(110)-oriented SrTiO3/BaTiO3 perovskite superlattice, 2 and 2 cation planes in turn, stress-free, space group Pc, pseudocubic axes a ≤ b, single domain at 0 K and fixed strain | PBEsol (remark: the same calculation in r2SCAN+rVV10 missed its lab check; the cell is polar, so this may be a frozen ferroelectric's response; omits the quantum motion that keeps real SrTiO3 non-polar) | directionally averaged static relative permittivity ε_r 112 | static dielectric constant perpendicular to the layers 109 | static κ along the a axis 93.5 | static dielectric constant along b 93.5 | static permittivity ε_c 150
monoclinic (P21/c) HfO2 with Y on 6.25% of the cation sites and compensating vacancies on 1.56% of the O sites, clamped to the polar phase's (001) plane at -1% biaxial strain, in its own lowest orientation, one quasi-random Hf30Y2O63 cell | LDA (remark: not checked against measurements) | mean strain-clamped static permittivity, electronic plus ionic 16.8 | out-of-plane static permittivity at fixed strain, long axis along the film normal and twofold axis in plane 14.4 | tr(ε_∞)/3 4.94 | smallest principal component of the clamped static dielectric tensor 14.1 | intermediate principal value of the clamped static dielectric tensor 17.7 | ε_max^S (static, largest principal value) 18.6
Be-doped rutile TiO2 with 1 Be replacing Ti and 1 O vacancy per 16 formula units, lowest in energy of the configurations sampled, zero-stress P1 structure, undistorted rutile axes a ≤ b, monodomain at 0 K with strain held fixed | r²SCAN+rVV10 with PBEsol's Born charges and ε∞ (remark: this method missed its lab check; the rutile cell is partly reconstructed; the rutile cell can't hold a distortion that may lower it; the cell is polar, so this may be a frozen ferroelectric's response; undoped rutile TiO2 comes out much too soft) | directionally averaged static relative permittivity ε_r 128 | static κ along the a axis 87.1 | static dielectric constant along b 97.8 | static permittivity ε_c 200
polar Pca2₁ phase of ZrO2 with 6.25 cat.% La and 6.25 cat.% Ta, (001)-oriented film at 0% biaxial strain, single Zr28La2Ta2O64 special quasirandom structure | LDA (remark: not checked against measurements) | mean strain-clamped static permittivity, electronic plus ionic 26.5 | out-of-plane static relative permittivity of the film, strain-clamped 28.0 | tr(ε_∞)/3 5.52 | static dielectric constant along the long a axis at fixed strain 22.5 | b-axis static k value at fixed strain 28.9 | static relative permittivity ε_r along the polar c-axis at constant strain 28.0
tetragonal (P42/nmc) HfO2 with Zr on 50% of the cation sites, with the dopants filling adjacent cation planes in turn, normal to the polar phase's c axis, stress-free, Hf16Zr16O64 cell | LDA (remark: the same calculation in r2SCAN+rVV10 missed its lab check; functionals disagree widely) | mean strain-clamped static permittivity, electronic plus ionic 46.6 | smallest principal component of the clamped static dielectric tensor 19.1 | intermediate principal value of the clamped static dielectric tensor 59.3 | ε_max^S (static, largest principal value) 61.2
Al-doped rutile TiO2 with 2 Al replacing Ti and 1 O vacancy per 16 formula units, most stable configuration found, pseudomorphic (110) film on RuO2, Cm symmetry, parent rutile axes a ≤ b, monodomain, 0 K, fixed strain | LDA (remark: the same calculation in r2SCAN+rVV10 missed its lab check; the rutile cell can't hold a distortion that may lower it; for one orientation of the dopants; the cell is polar, so this may be a frozen ferroelectric's response; undoped rutile TiO2 comes out much too soft) | directionally averaged static relative permittivity ε_r 70.8 | zero-frequency dielectric constant for E ⊥ film plane 61.3 | static κ along the a axis 65.5 | static dielectric constant along b 65.5 | static permittivity ε_c 81.4
polar o-HfO2 with 18.8% of the cations replaced by Sn, fully relaxed Hf26Sn6O64 supercell, one special quasi-random structure | r²SCAN+rVV10 | mean strain-clamped static permittivity, electronic plus ionic 21.4 | static dielectric constant along the long a axis at fixed strain 18.0 | b-axis static k value at fixed strain 22.5 | static relative permittivity ε_r along the polar c-axis at constant strain 23.8
perovskite SrHfO3, (001) film at +2% biaxial strain, space group Pnma, pseudocubic axes a ≤ b, single domain at 0 K and fixed strain | PBEsol (remark: not checked against measurements) | directionally averaged static relative permittivity ε_r 37.6 | zero-frequency dielectric constant for E ⊥ film plane 28.3 | static κ along the a axis 42.3 | static dielectric constant along b 42.3 | static permittivity ε_c 28.3
polar orthorhombic (Pca21) Hf0.5Zr0.5O2 with Sc on 12.5% of the cation sites and compensating vacancies on 3.12% of the O sites, stress-free, one quasi-random Hf14Zr14Sc4O62 cell | HSE06 | mean strain-clamped static permittivity, electronic plus ionic 25.4 | static dielectric constant along the long a axis at fixed strain 19.6 | b-axis static k value at fixed strain 24.3 | static relative permittivity ε_r along the polar c-axis at constant strain 32.3
tetragonal (P42/nmc) HfO2 with Sc on 6.25% of the cation sites and compensating vacancies on 1.56% of the O sites, clamped to the polar phase's (111) plane at -1% biaxial strain, in its own lowest orientation, one quasi-random Hf30Sc2O63 cell | r²SCAN+rVV10 (remark: this method missed its lab check; the tetragonal cell is distorted, and is tetragonal only on average) | mean strain-clamped static permittivity, electronic plus ionic 31.7 | out-of-plane static dielectric constant (constant strain, fourfold axis ~55° from the surface normal) 31.9 | smallest principal component of the clamped static dielectric tensor 19.3 | intermediate principal value of the clamped static dielectric tensor 36.2 | ε_max^S (static, largest principal value) 39.7
TiO2 (anatase), (001) film at +3% biaxial strain, space group P41212, the ideal anatase cell's axes a ≤ b, single domain at 0 K and fixed strain | LDA (remark: the same calculation in r2SCAN+rVV10 missed its lab check) | directionally averaged static relative permittivity ε_r 96.1 | zero-frequency dielectric constant for E ⊥ film plane 27.9 | static κ along the a axis 130 | static dielectric constant along b 130 | static permittivity ε_c 27.9
t-phase Hf0.5Zr0.5O2 (P42/nmc) with 6.25% Y (cation-site basis) and 1.56% compensating O vacancies (O-site basis), Hf15Zr15Y2O63 SQS supercell, one configuration, matched to the polar phase's (111) plane at 0% biaxial strain, own lowest-energy orientation | LDA (remark: the same calculation in r2SCAN+rVV10 missed its lab check) | mean strain-clamped static permittivity, electronic plus ionic 39.0 | out-of-plane static dielectric constant (constant strain, fourfold axis ~55° from the surface normal) 37.2 | smallest principal component of the clamped static dielectric tensor 22.3 | intermediate principal value of the clamped static dielectric tensor 43.5 | ε_max^S (static, largest principal value) 51.0
ZrO2 in the monoclinic P21/c phase, film constrained in plane to the (001) net of the polar phase, biaxially strained by -3%, in its own energetically favored orientation | r²SCAN+rVV10 (remark: not checked against measurements) | mean strain-clamped static permittivity, electronic plus ionic 18.5 | out-of-plane static permittivity at fixed strain, long axis along the film normal and twofold axis in plane 15.9 | tr(ε_∞)/3 4.93 | smallest principal component of the clamped static dielectric tensor 15.7 | intermediate principal value of the clamped static dielectric tensor 19.4 | ε_max^S (static, largest principal value) 20.5
t-phase Hf0.5Zr0.5O2 (P42/nmc) with 6.25% Sc (cation-site basis) and 1.56% compensating O vacancies (O-site basis), Hf15Zr15Sc2O63 SQS supercell, one configuration, matched to the polar phase's (111) plane at -2% biaxial strain, own lowest-energy orientation | r²SCAN (remark: the same calculation in r2SCAN+rVV10 missed its lab check; the tetragonal cell is distorted, and is tetragonal only on average) | mean strain-clamped static permittivity, electronic plus ionic 34.3 | out-of-plane static dielectric constant (constant strain, fourfold axis ~55° from the surface normal) 33.0 | smallest principal component of the clamped static dielectric tensor 18.5 | intermediate principal value of the clamped static dielectric tensor 39.3 | ε_max^S (static, largest principal value) 45.2
TiO2 (anatase, 8 f.u.) with Y on 2 of the Ti sites and F on 2 of the O sites, stress-free P-1 cell, most stable atomic arrangement found, axes from the ideal anatase lattice (a ≤ b), evaluated for a single domain at 0 K with strain clamped | PBEsol (remark: the same calculation in r2SCAN+rVV10 missed its lab check; the anatase cell is partly reconstructed) | directionally averaged static relative permittivity ε_r 42.6 | static κ along the a axis 36.0 | static dielectric constant along b 63.9 | static permittivity ε_c 28.0
Gd+Nb co-substituted Hf0.5Zr0.5O2 with the tetragonal P42/nmc structure (cation-site fractions: 12.5% Gd, 12.5% Nb), fully relaxed Hf12Zr12Gd4Nb4O64 supercell, one special quasi-random structure | PBEsol (remark: the same calculation in r2SCAN+rVV10 missed its lab check) | mean strain-clamped static permittivity, electronic plus ionic 38.6 | smallest principal component of the clamped static dielectric tensor 24.4 | intermediate principal value of the clamped static dielectric tensor 43.8 | ε_max^S (static, largest principal value) 47.8
perovskite SrTiO3 with 2 substitutional Y_Ti and 1 V_O in 8 formula units, stress-free P1 cell, most stable ordering found, pseudocubic frame with a ≤ b ≤ c, single-domain state at 0 K, strain held fixed | PBEsol (remark: the same calculation in r2SCAN+rVV10 missed its lab check; the cell is polar, so this may be a frozen ferroelectric's response; omits the quantum motion that keeps real SrTiO3 non-polar) | directionally averaged static relative permittivity ε_r 31.0 | static κ along the a axis 34.8 | static dielectric constant along b 30.8 | static permittivity ε_c 27.4
t-phase Hf0.5Zr0.5O2 (P42/nmc) with 12.5% La (cation-site basis) and 3.12% compensating O vacancies (O-site basis), Hf14Zr14La4O62 SQS supercell, one configuration, matched to the polar phase's (111) plane at -2% biaxial strain, own lowest-energy orientation | PBEsol (remark: the same calculation in r2SCAN+rVV10 missed its lab check; the tetragonal cell is distorted, and is tetragonal only on average) | mean strain-clamped static permittivity, electronic plus ionic 30.7 | out-of-plane static dielectric constant (constant strain, fourfold axis ~55° from the surface normal) 33.4 | smallest principal component of the clamped static dielectric tensor 25.8 | intermediate principal value of the clamped static dielectric tensor 31.9 | ε_max^S (static, largest principal value) 34.4
monoclinic Hf0.5Zr0.5O2, space group P21/c, doped with lanthanum (6.25% of cation sites) and containing 1.56% compensating oxygen vacancies, Hf15Zr15La2O63 SQS supercell, one configuration, matched to the polar phase's (111) plane at +1% biaxial strain, own lowest-energy orientation | PBEsol (remark: not checked against measurements) | mean strain-clamped static permittivity, electronic plus ionic 21.3 | static relative permittivity perpendicular to the film plane, strain held fixed, long axis inclined about 55° and twofold axis about 55° to the normal, the normal within the obtuse monoclinic angle 22.3 | tr(ε_∞)/3 5.30 | smallest principal component of the clamped static dielectric tensor 18.6 | intermediate principal value of the clamped static dielectric tensor 22.0 | ε_max^S (static, largest principal value) 23.2
monoclinic HfO2, space group P21/c, doped with barium (3.12% of cation sites) and containing 1.56% compensating oxygen vacancies, Hf31BaO63 SQS supercell, one configuration, matched to the polar phase's (111) plane at -2% biaxial strain, own lowest-energy orientation | r²SCAN+rVV10 (remark: not checked against measurements; the monoclinic phase is strongly distorted) | mean strain-clamped static permittivity, electronic plus ionic 23.8 | clamped static ε_⊥, with the long axis at approx. 55° and the twofold axis at approx. 55° to the film normal and the normal within its acute angle 26.7 | tr(ε_∞)/3 4.56 | smallest principal component of the clamped static dielectric tensor 18.4 | intermediate principal value of the clamped static dielectric tensor 21.6 | ε_max^S (static, largest principal value) 31.2
t-phase HfO2 (P42/nmc) with 6.25% Pb (cation-site basis) and 3.12% compensating O vacancies (O-site basis), fully relaxed Hf30Pb2O62 supercell, one special quasi-random structure | PBEsol (remark: the same calculation in r2SCAN+rVV10 missed its lab check; the tetragonal cell is distorted, and is tetragonal only on average) | mean strain-clamped static permittivity, electronic plus ionic 28.7 | smallest principal component of the clamped static dielectric tensor 25.5 | intermediate principal value of the clamped static dielectric tensor 28.5 | ε_max^S (static, largest principal value) 32.2
Y+Nb co-substituted HfO2 with the tetragonal P42/nmc structure (cation-site fractions: 6.25% Y, 6.25% Nb), Hf28Y2Nb2O64 SQS supercell, one configuration, matched to the polar phase's (001) plane at -2% biaxial strain, own lowest-energy orientation | LDA (remark: the same calculation in r2SCAN+rVV10 missed its lab check; the tetragonal cell is distorted, and is tetragonal only on average) | mean strain-clamped static permittivity, electronic plus ionic 32.9 | out-of-plane static k value at fixed strain (4-fold axis perpendicular to the film plane) 19.1 | smallest principal component of the clamped static dielectric tensor 19.1 | intermediate principal value of the clamped static dielectric tensor 35.3 | ε_max^S (static, largest principal value) 44.4
yttrium- and germanium-doped Pca2_1 ZrO2 with the two dopants on 12.5% and 6.25% of the cation sites respectively and 3.12% of the O sites vacant for charge compensation, fully relaxed Zr26Y4Ge2O62 supercell, one special quasi-random structure | r²SCAN+rVV10 (remark: the polar phase is strongly distorted) | mean strain-clamped static permittivity, electronic plus ionic 32.0 | static dielectric constant along the long a axis at fixed strain 21.4 | b-axis static k value at fixed strain 27.1 | static relative permittivity ε_r along the polar c-axis at constant strain 47.5
polar Pca2₁ phase of ZrO2 with 6.25 cat.% Sc and 6.25 cat.% Nb, fully relaxed Zr28Sc2Nb2O64 supercell, one special quasi-random structure | r²SCAN+rVV10 | mean strain-clamped static permittivity, electronic plus ionic 25.8 | static dielectric constant along the long a axis at fixed strain 22.0 | b-axis static k value at fixed strain 27.7 | static relative permittivity ε_r along the polar c-axis at constant strain 27.6